Calculated properties

1. O vacancy near the o-Hf0.5Zr0.5O2(100)/a-Al2O3 interface, d = 0.1 Å from interface 2 into a-Al2O3, first shell 2 Al / 1 Hf / 1 Zr: HISS (remark: one site in one model; a lower structure may be missing; the same calculation in HSE06 missed its lab check) E(+2/0) − E_v, orthorhombic Hf0.5Zr0.5O2 4.95 eV
2. interstitial O near the interface of orthorhombic Hf0.5Zr0.5O2(100) on amorphous SiO2, 0.1 Å into the orthorhombic Hf0.5Zr0.5O2 from interface 1, bonded to 2 Hf + 1 Zr at charge +1, bonded to 1 Hf + 1 Si + 1 Zr at charge -2: DFT (r2SCAN) (remark: one site in one model; the defect moves or rebonds away from this site; the same calculation in HSE06 missed its lab check) E(+1/0) − E_v, orthorhombic Hf0.5Zr0.5O2 0.97 eV, E(0/-2) − E_v, orthorhombic Hf0.5Zr0.5O2 1.27 eV